First-principles data

We ran GGA-PBEsol on Ti3HfC3N [Amm2] and found that its resistivity at 300 K is 14.8 μΩ cm.
When MoVZr [P3m1, #156] (in the ZrNbMo lattice) is calculated with r2SCAN meta-GGA, the density of states within about 0.2 eV of the Fermi level is 1.186 states/eV per atom, the mean Fermi velocity is 2.915 10⁵ m/s, the Drude plasma energy (mean over directions) is 4.305 eV, the Drude plasma energy (in the basal plane) is 3.605 eV, the Drude plasma energy (along c) is 5.441 eV and the resistivity times mean free path, ρλ (mean over directions) is 9.540 10⁻¹⁶ Ω m².
We ran r2SCAN meta-GGA on Pd2W [Immm, #71] and found that its transverse speed of sound in a polycrystal is 2.772 km/s and its elastic Debye temperature is 375.1 K.
We ran SevenNet-l3i5 (machine-learned potential) on Mn2GeS4 [I-42m, #121] (remark: doubtful: it relaxed to a cell whose proportions differ from the given one's by over 8%) and found that its shear modulus (Hill average) is 13.17 GPa, its Young's modulus (Hill average) is 35.73 GPa, its Poisson's ratio (Hill average) is 0.356, its longitudinal speed of sound in a polycrystal is 4.379 km/s, its transverse speed of sound in a polycrystal is 2.070 km/s and its elastic Debye temperature is 240.5 K.
We ran PET-OMAD-S (machine-learned potential) on CaBa2B2O6 [R-3m, #166] and found that its lowest optical phonon at the zone centre (negative if imaginary) is 50.96 cm⁻¹.
We ran PET-OMat-S+D3(BJ) (machine-learned potential) on ZrPb2S5Se [P3m1] and found that its shear modulus (Hill average) is 12.55 GPa, its Young's modulus (Hill average) is 33.39 GPa, its elastic constant C11 is 96.53 GPa, its elastic constant C12 is 33.27 GPa, its elastic constant C13 is 18.45 GPa and its elastic constant C33 is 26.88 GPa.
When hexagonal Mn3Ge [P63/mmc] (-2.25% uniaxial strain along [0001], other dimensions held) is calculated with BLYP, the density of states within about 0.2 eV of the Fermi level is 1.325 states/eV per atom, the spin polarisation near the Fermi level is -21.60 % and the largest spin moment on one atom is 1.964 μB. Experiment gives unstrained Mn3Ge (hexagonal, P63/mmc) an ordered moment of 2 μB (for Mn, neutron diffraction).
We ran HSE06 hybrid DFT on YTiInAl [P4mm] (remark: not the ground state) and found that its net moment is 0.26 μB per atom.
When MoCr3W2 [Amm2, #38] is calculated with MACE-MPA-0 (machine-learned potential), the lowest optical phonon at the zone centre (negative if imaginary) is 122.9 cm⁻¹.
We ran r2SCAN meta-GGA on RuPbTeO6 [P312, #149] (under biaxial strain of +1% in the (0001) plane) and found that its largest spin moment on one atom is 1.280 μB, its energy relative to the unstrained cell is 2.505 meV/atom and its mean in-plane stress, positive in tension is 2.810 GPa.
When AuPtAg10 [Fmmm, #69] (under biaxial strain of +3% in the (100) plane) is calculated with optB88-vdW (remark: doubtful), the energy relative to the unstrained cell is 15.75 meV/atom.
We ran AM05 on Si4GeSn3 [P2, #3] and found that its density of states within about 0.2 eV of the Fermi level is 0.035 states/eV per atom.
We ran rVV10 on Si2Sb2TeSe5 [P1, #1] (under 2 GPa pressure) and found that its lowest optical phonon at the zone centre (negative if imaginary) is 38.60 cm⁻¹.
We ran r2SCAN meta-GGA on SiO2 [C2221] (+4.5% uniaxial strain along [001]) (remark: doubtful: the cell's symmetry or starting geometry may have kept it from a lower structure) and found that its mean electronic relative permittivity is 2.089. As measured, unstrained SiO2 (amorphous) has an electronic permittivity of 2.25.
When Ga5As4Sb [I-4, #82] is calculated with GGA-PBEsol, the volume is 23.7 Å³ per atom.
We ran HSE06 hybrid DFT on TiZnAg2S3Te [Cm, #8] and found that its computed smallest direct gap is 1.547 eV.
We ran r2SCAN meta-GGA on NiCo5Pd2Ge4 [Fmm2, #42] (remark: doubtful; without LO-TO splitting) and found that its top optical phonon is 328 cm⁻¹.
When CuCa [Pm-3m, #221] is calculated with GGA-PBEsol, the electrons' mean free path at 300 K is 7.481 nm.
When Cs3F2Br [P-3m1] is calculated with GGA-PBEsol (remark: without LO-TO splitting), the top optical phonon is 197 cm⁻¹.
When Rh4NbSc [F-43m, #216] is calculated with GGA-PBEsol, the volume is 15.5 Å³ per atom.
When ZrCdAg2S4 [I-42m, #121] (under biaxial strain of -1% in the (100) plane) is calculated with PET-MAD-S 1.6 (machine-learned potential), the lowest optical phonon at the zone centre (negative if imaginary) is 36.49 cm⁻¹.
When Zn3Be2Se4Te [R3m, #160] ((11-20) in-plane biaxial strain of -3%, no out-of-plane cell relaxation) is calculated with EV93, the computed band gap is 2.30 eV.
When K2H2S [C2/c] is calculated with HSE06 hybrid DFT, the energy of formation is -0.68 eV per atom.
When Pb2CdMgAs4 [I-4, #82] is calculated with r2SCAN meta-GGA, the density is 5.967 g/cm³, the mean distance to the nearest neighbour is 2.651 Å, the lattice constant a is 6.190 Å, the lattice constant c is 12.36 Å and the mean distance from the As site to its 4 nearest neighbours is 2.679 Å.